Formula; Symmetry; System; Theory; Remark; Result
clean ruthenium (0001) surface; -; "reaction Ti(NMe2)4 → C8H23N4Ti* + H* (by C-H scission; Ti(NMe2)4 = tetrakis(dimethylamido)titanium) at a full inhibitor layer of acetylacetone (enol) (bound by Hacac → C5H7O2* + ½ H2; 2.5 per nm²), 1.57 nm² periodic slab model"; r²SCAN+rVV10; "not checked against measurements; a product has no bond to the surface, and might desorb; the inhibitors move aside, over an unknown barrier"; reaction energy (from the separated reactants to the adsorbed products) 0.13 eV
Ru segregated at the Σ5 (310)[001] symmetric tilt grain boundary in fcc Ir; -; 1 solute atom per 0.94 nm²; r²SCAN; this method missed its lab check; segregation energy from a substitutional site in bulk Ir (negative if bound) (most stable site) -0.07 eV
hydroxylated (-111) face of monoclinic-phase HfO2 bearing 2.3 terminal and 2.3 bridging OH groups per square nanometer; -; "surface Hf atom (bonded to 6 O, and to N of the adsorbate; 1.9 Å below the adsorbate-free surface's top heavy atom) beside the adsorbed product of the step OH* + aniline → NHPh* + H2O, surface coverage 0.76 nm⁻²"; r²SCAN ΔSCF on r²SCAN+rVV10 geometries; "its lab check passed, but had no case like this; its calibration, in a metal, may not carry over; the product may have lower forms; less sure for a transition metal in a compound"; core-level Hf 4f7/2 binding energy (from the vacuum level of the adsorbate-free surface, calibrated to one measured line) 21.02 eV
ionizing collision of an electron with a free CuO2 molecule producing CuO + O⁺ + 2e; -; -; PBE0-D3(BJ)//ωB97X-D3(BJ); "not checked against measurements; the double hybrid and the other functionals disagree; a ground state's spin is unsure"; thermochemical threshold energy at 0 K 16.56 eV
the Ti adatom on Si/Ti-terminated Mn5Si3-type Ti5Si3(10-11); -; ideal cut, lowest-energy termination; PBEsol; "the same calculation in r2SCAN missed its lab check on pure metals' adatoms; uses lower magnetic states in which it wasn't relaxed; the path runs obliquely to this direction"; "migration barrier (along [010]) 1.32 eV; activation energy of diffusion, formation plus migration (along [010], stoichiometric crystal at 300 °C) 1.48 eV; migration barrier (across [010]) 1.32 eV; activation energy of diffusion, formation plus migration (across [010], stoichiometric crystal at 300 °C) 1.48 eV"
ZnGaInO4; P2/m; N at the O position (NO), cations ordered, O site, first shell of 2 Ga + 2 Zn with mean distance 2.03 Å, m_tot = 2 μB at q = +1 and 1 μB at q = 0, metastable (not lowest-energy) state at q = +1; DD-r²SCAN; "one charge is never the lowest (negative U); such values missed their lab check"; "vertical emission energy if radiative (electron capture at charge +1) 2.15 eV; vertical photoionization energy (electron release from charge 0) 4.03 eV; vertical emission energy if radiative (hole capture at charge 0) 0.06 eV; vertical photoionization energy (hole release from charge +1) 1.93 eV"
Al0.83Sc0.17N:Y (2.08 cat%), layered hexagonal structure with the layers fixed flat; -; zero pressure, one Al39Sc8YN48 SQS; HSE06 on r²SCAN+rVV10 geometries; not checked against measurements; energy relative to the wurtzite phase 143.5 meV per formula unit
SiBr* + H* → HBr* + Si* on tetragonal WSi2 (112), Si-terminated surface; -; -; RPBE//rev-vdW-DF2; -; activation barrier from the separately adsorbed reactants 1.37 eV
Si(100)-(2×1), with one H on each dimer atom; -; "etch step H(g) → H (on its neighbour Ge), with the surface's Si-Ge parted (the first reaction of H• near the Si-Ge back bond of (*Ge)2(*SiH)SiH; Ge in place of two of the site's Si neighbours), 1.18 nm² cell"; HSE06-D3(BJ)//r²SCAN+rVV10 with a CCSD(T) cluster correction; not checked against measurements; reaction energy (from the separated reactants to the product) -0.75 eV
an isolated pair of neutral Al and Te atoms; -; lowest electronic state found, head-on collision, by centre-of-mass energy; scalar-relativistic MP2; not checked against measurements; distance of closest approach (at 3000 eV) 0.3667 Å
2H-MoS2; P63/mmc; C on S's site next to a vacancy of S, 2H polytype, at the measured lattice, charge 0, atom: S with 3 Mo at 2.38 to 2.42 Å, 3.3 Å from the defect; r²SCAN; -; "Bader charge of S (ground state) -0.62 e; change in the Bader charge of S (from the perfect crystal) 0.01 e"
pair of neutral S and Au atoms in vacuum; -; lowest electronic state found, relative to the separated-atom limit; scalar-relativistic LDA; not checked against measurements; "interaction energy (0.7 Å apart) 584.6 eV; interaction energy (0.8 Å apart) 352.6 eV; interaction energy (0.9 Å apart) 213.6 eV; interaction energy (1 Å apart) 130.2 eV; interaction energy (1.1 Å apart) 79.79 eV; interaction energy (1.2 Å apart) 48.82 eV"
Cu; Fm-3m; free-standing (110) nanofilm (thickness 0.51 nm), 4 atomic layers thick, [1-10] transport direction, T = 300 K; RPBE on rescaled r²SCAN geometries; not checked against measurements; "ballistic conductance per width (Fermi level shifted by -0.2 eV) 8.06 G₀/nm; ballistic conductance per width (Fermi level shifted by -0.1 eV) 8.35 G₀/nm; ballistic conductance per width (Fermi level shifted by +0.1 eV) 8.81 G₀/nm; ballistic conductance per width (Fermi level shifted by +0.2 eV) 9.02 G₀/nm"
CH3CH2CH2N(CH3)CH3 adsorbed on the Ni/Si termination of NiSi(111); -; -; r²SCAN+rVV10//rev-vdW-DF2; the same calculation in rev-vdW-DF2 missed its lab check on binding energies; "harmonic free energy of adsorption at 10 Pa (200 °C) -0.21 eV; harmonic free energy of adsorption at 10 Pa (300 °C) 0.07 eV; harmonic free energy of adsorption at 10 Pa (400 °C) 0.35 eV"
Hf/Hf(0001), single adatom; -; -; transition-state theory on r²SCAN+rVV10 with PBEsol's prefactor; "this method missed its lab check on barriers; the slab's magnetism may be an artefact; only a scale, as the barrier is under 3 kT"; "rate per path of hopping in the easiest direction (100 °C) 8.2e+10 s⁻¹; rate per path of hopping in the easiest direction (250 °C) 1.7e+11 s⁻¹; rate per path of hopping in the easiest direction (400 °C) 2.6e+11 s⁻¹"
vacant Si site on the Si/Zr-terminated (001) facet of ZrSi (structure type CrB); -; unreconstructed surface; r²SCAN + transition-state theory with r²SCAN vibrations; "this method missed its lab check on pure metals' adatoms; may depend on the cell's size; uses lower magnetic states in which it wasn't relaxed; this ideal face wouldn't be stable in equilibrium"; "log10 of the defect's own diffusion coefficient in cm²/s at 300 °C (along [100]) -11.9; log10 of the surface mass-transport diffusivity δD in cm³/s at 100 °C (along [100], stoichiometric crystal) -48.0; log10 of the surface mass-transport diffusivity δD in cm³/s at 300 °C (along [100], stoichiometric crystal) -34.5; log10 of the surface mass-transport diffusivity δD in cm³/s at 400 °C (along [100], stoichiometric crystal) -30.7"
amorphous SiO2 with a surface F coverage of 4.1 nm⁻²; -; "band of the Si-F stretch of F bonded to Si (mixed with the motion of the slab's own bonds; 4 modes per cell), slab model with a cell area of 1.5 nm²"; rev-vdW-DF2; one small patch, and a learned potential made the glass; mean length of the stretching bonds 1.586 Å
BN; F-43m; Ti on B's site, charge +1, no free-carrier scattering, 1e20 defects/cm³, 300 K, relaxation-time approximation; r²SCAN + T-matrix and Boltzmann transport; "this method missed its lab check on dopants that give free carriers; the defect's scattering is probably a little low"; "phonon frequency (below which 50% of the heat is carried) 11 THz; phonon mean free path (below which 50% of the heat is carried) 89 nm"
formation of Al(CH3)* and N(CH3)2* from Al(N(CH3)2)(CH3)* on the Al-terminated γ-TiAl(110) slab; -; -; harmonic transition-state theory on RPBE//rev-vdW-DF2; -; "log10 of the forward rate constant in s⁻¹ (200 °C) 6.4; log10 of the forward rate constant in s⁻¹ (300 °C) 7.6; log10 of the forward rate constant in s⁻¹ (400 °C) 8.5; log10 of the backward rate constant in s⁻¹ (300 °C, per site at unit coverages) 8.8"
amorphous 2:2:1 indium-gallium-zinc oxide; -; "In atom (bonded to 5 O; 2.69 Å from the defect) at interstitial H (charge +1; as a hydroxyl; nearest metals Zn at 2.4 Å, In at 2.6 Å, In at 2.7 Å, Zn at 2.8 Å and Ga at 2.9 Å)"; r²SCAN; "such values missed their lab check, which had only other elements; a learned potential made the glass"; "quadrupole coupling C_Q of ¹¹⁵In -155 MHz; field-gradient asymmetry η 0.46"
gas-phase dissociation GeHMe2Cl⁻ → GeHMeCl + CH3⁻; -; -; ωB97M-V//ωB97X-D3(BJ); "not checked against measurements; the ion is at best metastable; a dipole-bound anion wouldn't show in this basis"; dissociation energy at 0 K 3.17 eV
BPSG dielectric containing three boron and two phosphorus atoms per 14 silicon atoms (represented by Si28B6P4O75); -; reaction Si-O + HF → Si-F + H-O of one molecule with one Si-O bond, attack at the Si of one SiO4 unit, 1.62 Å bond taken as typical, leaving O shared by 2 Si with a bridging angle of 143°; r²SCAN+rVV10; "this method missed its lab check on reaction energies; the glass is a bond-switching model"; "free energy of reaction (each gas at 1 bar, 25 °C) 0.42 eV; free energy of reaction (each gas at 1 bar, 400 °C) 0.97 eV; free energy of reaction (each gas at 1 bar, 900 °C) 1.68 eV"
gas-phase dissociative electron attachment e⁻ + CF3OCF=CF2 → CF2CFO + CF3⁻; -; parent molecule: perfluoro(methyl vinyl ether); CCSD(T)//ωB97X-D3(BJ); not checked against measurements; thermochemical threshold energy at 0 K 0.71 eV
reaction 2 Ni(dmap)2(g) + SiH3N(CH3)2(g) → Ni2Si(s) + 4 CH3N(CH3)CH2C(CH3)O(g) + CH3NCH2(g) + 4 H2(g); -; dmap: 1-dimethylamino-2-propoxide; ωB97M-V with measured sublimation enthalpies and rev-vdW-DF2's formation energy of the solid; this method missed its lab check; reaction enthalpy at 298 K 0.96 eV
gaseous W(NH2)2; -; name: diamidotungsten; binary-encounter-Bethe (BEB) theory on Hartree-Fock orbitals with an ωB97M-V threshold; "not checked against measurements; Hartree-Fock's electronic state may differ from DFT's; a ground state's spin is unsure"; "total electron-impact ionization cross section at 8 eV 0.0835 Å²; total electron-impact ionization cross section at 10 eV 0.532 Å²; total electron-impact ionization cross section at 12 eV 1.45 Å²; total electron-impact ionization cross section at 15 eV 2.96 Å²; total electron-impact ionization cross section at 20 eV 5.34 Å²; total electron-impact ionization cross section at 30 eV 8.39 Å²"
thermal ALD of Mo3Si on Si-terminated Mo3Si(110) from Mo((CH3)3CN)2(N(CH3)2)2, then SiH4; -; doses: 10 Pa for 2 s then 100 Pa for 10 s, with 5 s purges; a mean-field microkinetic model on RPBE//rev-vdW-DF2 (worse than guessing on published processes); "this model missed its lab check; growth from the precursor alone may be false; the model has no sink for the precursor's carbon, so any that stays limits growth; saturation is unsure, as dense layers rebuild the surface; no growth of Mo3Si; that may be false, as this functional puts deposition too far uphill"; "net Mo growth per cycle (100 °C) 0.00 atoms/nm²; net Si growth per cycle (100 °C) 0.00 atoms/nm²; net Mo growth per cycle (200 °C) 0.00 atoms/nm²; net Si growth per cycle (200 °C) 0.00 atoms/nm²; net Mo growth per cycle (300 °C) 0.00 atoms/nm²; net Si growth per cycle (300 °C) 0.00 atoms/nm²"
m-ZrO2(-111) with 4.5 bridging OH nm⁻², after Br substitution of 1.5 OH nm⁻²; -; reaction OH(surface) + 1/2 Br2(g) → Br(surface) + 1/2 O2(g) + 1/2 H2(g), in-plane supercell area: 1.33 nm2; rev-vdW-DF2//r²SCAN+rVV10; not checked against measurements; mean reaction energy (from zero up to this coverage) 1.34 eV
wurtzite AlN; -; N-on-Al antisite (NAl), trigonal C_3v center, charge q = +2; r²SCAN; -; "mean distance from N to 4 N neighbours (for the defect's N) 1.572 Å; net spin moment 0 μB"
gas-phase dissociation PMe2 → PMe + CH3; -; -; PBE0-D3(BJ)//ωB97X-D3(BJ); not checked against measurements; bond dissociation energy at 0 K 2.88 eV
loss of Cl⁻ from GeCl3 on gas-phase electron attachment to leave neutral GeCl2; -; -; CCSD(T)//ωB97X-D3(BJ); not checked against measurements; thermochemical threshold energy at 0 K -1.64 eV
Ti-N bond-breaking reaction in wet etching of an oxidized titanium nitride surface (modeled as the cluster Ti(OH)3-NH2) by aqueous HCl; -; extra explicit H2O: 3, etchant: 1 mol/L, preassociated, pathway: metal binds incoming ligand first; ωB97M-V/SMD//B3LYP-D4; "this method missed its lab check; includes the metal's uptake of water; the metal may hold too few waters"; electronic energy of the product complex relative to the separated reactants -98.0 kJ/mol
aqueous [Sc(OH)4(H2O)2]⁻; -; octahedral, singlet; B3LYP-D4/C-PCM with 12 explicit outer waters; -; "mean bond length from Sc to hydroxide 2.067 Å; mean bond length from Sc to water 2.321 Å; mean number of hydrogen bonds donated to the outer waters 7.5; mean number of hydrogen bonds accepted from the outer waters 7.5"